DFT (r2SCAN) predicts that Pt7Ta(20-21) surface (No. 187) has a γ_surf of 1.9 J/m^2.
DFT (r2SCAN) gives the (21-30) surface of Sc4InGa (P-6m2) a γ_surf of 1.3 J/m^2.
DFT-PBEsol gives ReTiB3(151) surface (No. 63) a γ_surf of 2.9 J/m^2.
DFT (r2SCAN) predicts that the (001) surface of VRu3Ir2 (Cmcm) has a γ_surf of 2.6 J/m^2.
DFT (r2SCAN) gives ZnCdSiO4(010) surface (No. 62) a γ_surf of 1.0 J/m^2.
DFT (r2SCAN) predicts that Cr3FeN2(001) surface (No. 129) has a γ_surf of 1.8 J/m^2.
DFT (r2SCAN) predicts that VHgAgO4(110) surface (No. 74) (remark: may be polar) has a γ_surf of 0.8 J/m^2.
DFT (r2SCAN) gives TaMg2La2Sr2SbO12(21-1) surface (No. 4) (remark: may be polar) a γ_surf of 1.5 J/m^2.
DFT (r2SCAN) predicts that Ni3Sc(110) surface (No. 26) has a γ_surf of 2.0 J/m^2.
DFT (r2SCAN) predicts that CuTi4O2(10-12) surface (No. 194) has a γ_surf of 1.6 J/m^2.
DFT (r2SCAN) gives Ce2LiKO5(213) surface (No. 140) a γ_surf of 0.8 J/m^2.
r2SCAN+rVV10 predicts that the (10-17) surface plane of MoSeS (molybdenum sulfide selenide) (No. 156) (remark: may be polar) has a γ_surf of 1.1 J/m^2.